With HSE, we obtain for W incorporated on the Hf sublattice complexed with the O vacancy in baddeleyite-type HfO2 (charge -1, spin 3/2, on the O site with 3 Hf at a mean 2.08 Å, about C1 symmetry, nucleus: O with 3 Hf at 2.08 to 2.14 Å, 2.82 Å from the atom with the most spin) a net p spin on the atom (in its PAW sphere) of 0.011 electrons.
With ωB97M-V/SMD//B3LYP-D4, we obtain for the aqueous cleavage of the Si-N bond of SiF3-NHSi(OH)3 (a cluster model of silicon nitride) by water (3 further explicit waters, in pure water, associative path) (remark: this method missed its lab check; ωB97M-V's Si-N barriers are far below those from measured etch rates) a gas-phase electronic part of the Gibbs energy barrier at 25 °C of -8.9 kJ/mol, a continuum solvation part of the Gibbs energy barrier at 25 °C of -25.0 kJ/mol, a zero-point part of the Gibbs energy barrier at 25 °C of 7.1 kJ/mol, a thermal enthalpy part of the Gibbs energy barrier at 25 °C of 0.7 kJ/mol and an entropic (-TΔS) part of the Gibbs energy barrier at 25 °C of 44.0 kJ/mol.
With LAK on r2SCAN geometries, we obtain for an O atom (bonded to 1 In, 1 Ga and 1 Zn; 3.35 Å from the defect) at an O vacancy holding one H (charge +1; as H on metal; the missing O was bonded to 1 In and 2 Zn; nearest metals Zn at 1.8 Å, In at 2.0 Å, Zn at 2.6 Å, Zn at 3.4 Å and Zn at 3.4 Å) in amorphous mixed oxide of indium, gallium and zinc in the atomic proportions 2:1:3 (remark: such values missed their lab check; a learned potential made the glass) a quadrupole coupling C_Q of ¹⁷O of 4.04 MHz.
With r²SCAN, we obtain for the S interstitial in rutile SnO2 (at the energy minimum of the migration path) (remark: a rival form or path lies close; not checked against measurements) a relaxation volume (charge +2, Fermi level at the valence band top) of 16.9 Å³ and a relaxation volume (charge +2, Fermi level at the conduction band bottom) of 34.0 Å³.
With r2SCAN on r2SCAN+rVV10 geometries, we obtain for a free-standing Hf0.5Zr0.5O2 slab (parent phase: polar orthorhombic Pca21, orientation: (101), cation layers: 8) ([001] polar axis, Hf and Zr on alternating atomic planes, HCl adsorbed on both surfaces at 3 per 37 Å² each) (remark: not checked against measurements; includes the effect of the field from its faces' net charge; the bare film is only metastable; it may have no barrier to the lower form; only metastable) an energy change from the bare film (per HCl taken up, negative if favorable) of -1.430 eV.
With rev-vdW-DF2, we obtain for the band of the Hf-Cl stretch of Cl bonded to Hf (3 modes per cell) at the reacting site before the step O-H* + O-HfCl3* → (O)2HfCl2* + HCl (earlier: HfCl4 binds at O-H and loses Cl as HCl) on (2×1)-reconstructed Si(100) surface with each dimer capped by one OH and one H and all OH on the same side of the row (cell area 1.2 nm²) a mean length of the stretching bonds of 2.356 Å.
Calculations on gaseous SbCl3(NH3) (name: amminetrichloroantimony) with G0W0@ωB97X-D3(BJ)//ωB97X-D3(BJ) (remark: not checked against measurements) yield a binding energy of occupied level 8 (counted from the highest, with levels of like energy grouped) of 13.8 eV, a binding energy of occupied level 9 (counted from the highest, with levels of like energy grouped) of 17.8 eV, a binding energy of occupied level 10 (counted from the highest, with levels of like energy grouped) of 17.9 eV, a binding energy of occupied level 11 (counted from the highest, with levels of like energy grouped) of 24.0 eV, a binding energy of occupied level 12 (counted from the highest, with levels of like energy grouped) of 24.6 eV and a binding energy of occupied level 13 (counted from the highest, with levels of like energy grouped) of 25.4 eV.
Calculations on Os incorporated on the Ti sublattice in rutile TiO2 (P4_2/mnm, #136) (spin magnetic moments of 2 and 1 μB in charge states 0 and -1, respectively) with DD-r2SCAN (remark: depends on the cell's size; such values missed their lab check) yield a relaxation energy (charge 0, from the geometry of charge -1) of 0.64 eV, a Huang Rhys factor (charge 0, from the geometry of charge -1) of 18, an effective phonon energy (charge 0, along the 0/-1 configuration coordinate) of 25 meV, a relaxation energy (charge -1, from the geometry of charge 0) of 0.56 eV, a Huang Rhys factor (charge -1, from the geometry of charge 0) of 16 and an effective phonon energy (charge -1, along the 0/-1 configuration coordinate) of 24 meV.
Calculations on CHOH adsorbed on Ir(111) precovered with 1.9 acac per nm² (1.61 nm² cell, acac: acetylacetonate) with r2SCAN+rVV10//rev-vdW-DF2 (remark: the same calculation in rev-vdW-DF2 missed its lab check on clean surfaces) yield a formation energy (against CH4(g), H2O(g) and H2(g)) of 0.90 eV.
Calculations on Si3Ge (space group P-4m2) in which Tl replaces 3.12% of the Ge atoms (3.8×10²⁰ cm⁻³) (long-range-ordered alloy, regularly spaced neutral dopants, constrained to the pristine r2SCAN cell, no SO coupling) with r²SCAN (remark: not checked against measurements) yield a shift of the valence band edge on doping (aligned at the host's cores) of 0.159 eV, a spectral weight kept by the valence band edge of 78 %, a share of the valence band edge on Tl of 7.8 %, a shift of the conduction band edge on doping (aligned at the host's cores) of 0.016 eV, a spectral weight kept by the conduction band edge of 99 % and a share of the conduction band edge on Tl of 1.2 %.
With r²SCAN, we obtain for MgZnO2 (Pmc21) with In on 12.5% of the Mg sites (2.6×10²¹ cm⁻³) (ordered alloy, periodic array of neutral dopants, at the undoped r2SCAN lattice, no spin-orbit coupling) (remark: the same calculation in HSE06 missed its lab check; the Fermi level is uncertain) a Fermi level above the valence band edge of 3.619 eV and a rise of the absorption edge of 0.987 eV.
With ωB97X-D3(BJ), we obtain for gaseous Ga(CH3N(CH3)NH)F2 a dipole moment of 4.12 D.